At the vdW-DF level, Hf2ZrVO8 (Cmmm) (-2.4% biaxial strain in the (001) plane) shows an electronic DOS in a window of about ±0.4 eV centered on the Fermi energy of 0.237 states/eV per atom, a spin polarisation near the Fermi level of 99.32 %, a max. atomic spin moment m$_s$ of 0.982 μB, an E(ε) − E(0) of 13.91 meV per atom and a direction-averaged in-plane stress σ$_{ip}$ (positive for tension) of -8.115 GPa.
According to DFT-PBEsol, HfCo5NiGe6 (Cmm2) (+1.5% uniaxial strain along [100]) has an electronic DOS in a window of about ±0.4 eV centered on the Fermi energy of 0.714 states/eV per atom, a spin polarisation near the Fermi level of 1.86 %, a max. atomic spin moment m$_s$ of 0.198 μB, an E(ε) − E(0) of 2.151 meV per atom and a stress along the uniaxial loading direction (positive for tension) of 3.723 GPa.
According to RPBE, Co$_2$PtNi$_9$ (P4/mmm) has an electronic DOS in a window of about ±0.4 eV centered on the Fermi energy of 1.339 states/eV per atom, a spin polarisation near the Fermi level of -67.63 % and a max. atomic spin moment m$_s$ of 1.823 μB.
At the r2SCAN+rVV10 level, TaNbW$_2$S$_8$ (P$\bar{6}$m2) (fixed TaNbW$_2$Se$_8$ cell) (remark: doubtful) shows an electronic DOS in a window of about ±0.4 eV centered on the Fermi energy of 0.347 states/eV per atom.
According to DFT-r2SCAN, HfTi$_2$NbO$_8$ (Cmmm) (remark: doubtful) has an electronic DOS in a window of about ±0.4 eV centered on the Fermi energy of 0.285 states/eV per atom and a spin polarisation near the Fermi level of 66.90 %.
At the GFN1-xTB (tight binding) level, Mo3 Re1 S8 (P-6m2, #187) (+2.4% equibiaxial strain in (0001)) (remark: doubtful: it relaxed to a cell whose proportions differ from the given one's by over 8%) shows an electronic DOS in a window of about ±0.4 eV centered on the Fermi energy of 0.201 states/eV per atom, an E(ε) − E(0) of 11.93 meV per atom and a direction-averaged in-plane stress σ$_{ip}$ (positive for tension) of 4.305 GPa.
According to AM05, ZrTa2C3 (P-3m1) (+3.6% biaxial strain in the (0001) plane, other dimensions held) has an electronic DOS in a window of about ±0.4 eV centered on the Fermi energy of 0.297 states/eV per atom.
According to DFT-PBE, Sc$_2$GaBN$_4$ (Imm2) has an electronic DOS in a window of about ±0.4 eV centered on the Fermi energy of 0.114 states/eV per atom.